W substituting for Ru at the Σ5 (210)[001] symmetric tilt grain boundary in CsCl-type RuAl, one solute atom per 1.19 nm² | DFT (PBEsol) (remark: not checked against measurements) | segregation energy from a substitutional site in bulk RuAl (negative if bound) (most stable site) -1.87 eV
Ni replacing Al at the metastable variant of the coincidence interface between RuAl(110) and α-quartz SiO2(0001) with O termination, one solute atom per 1.26 nm², with SiO2 strained 1.1% and -1% to fit a 10:6 surface-cell match at 0° rotation | DFT (PBEsol) (remark: not checked against measurements; an idealized interface, with no sites tried inside the SiO2; the partner has distorted; the clean interface may be only metastable; the interface was relaxed in a higher electronic state) | segregation energy from a substitutional site in bulk RuAl (negative if bound) (most stable site) -0.30 eV